Computed values

1. t-HfO₂ (001) slab in vacuum (P42/nmc, 6 cation layers), uncapped and unpassivated, modeled in a 2×1 cell, hkl referred to a 3.6 × 3.6 × 5.2 Å unit cell: r2SCAN+rVV10 (remark: not checked against measurements; it may have no barrier to the lower form; only metastable; the k-mesh can miss a band edge) energy from the valence band maximum to the vacuum level (average of both surfaces) 7.68 eV, mean electron affinity of the two faces 3.38 eV, theoretical VBM–CBM gap (counting any surface states) 4.3 eV
2. unsupported (111) nanosheet comprising 6 cationic layers of orthorhombic Pca21-ZrO₂, polar axis ∥ c, 1×2 cell (92 Å²), OH⁻ adsorption on the (+) face and H⁺ adsorption on the (−) face, 2 each per cell: one-shot HSE06 on r2SCAN+rVV10 orbitals and geometries (remark: this method missed its lab check; sensitive to the arrangement of H; the k-mesh can miss a band edge) ionisation energy from the bulk band edge (polarisation's positive face) 7.45 eV, ionisation energy from the bulk band edge (polarisation's negative face) 7.19 eV
3. unsupported (001) nanosheet comprising 8 cationic layers of orthorhombic Pca21-Hf₀.₅Zr₀.₅O₂, polar axis along c, alternating Hf/Zr layers, uptake of 2 H₂O per 26 Å² on each face, face polarity labels taken from the as-cut slab: r2SCAN+rVV10 (remark: not checked against measurements; the film left that phase as it relaxed, and what it became depends on the search; sensitive to the arrangement of H; the k-mesh can miss a band edge) ionization energy (IE) of the surface toward which the polarization points 5.04 eV, IP on the negative side of the polarization 5.04 eV, electron affinity of the positive polar surface 0.63 eV, EA (negative polar face) 0.63 eV, theoretical VBM–CBM gap (counting any surface states) 4.4 eV
4. a free-standing (001) film of 6 cation layers cut from β (C2/m) Ga2O3, indexed on a 12.2 × 3.0 × 5.8 Å cell, 2×1 cell, with 1 × (O replaced by 2 F) on each face per 37 Å² cell: one-shot HSE06 on r2SCAN+rVV10 orbitals and geometries (remark: this method missed its lab check; the k-mesh can miss a band edge) average bulk-referenced IP of the two surfaces 9.43 eV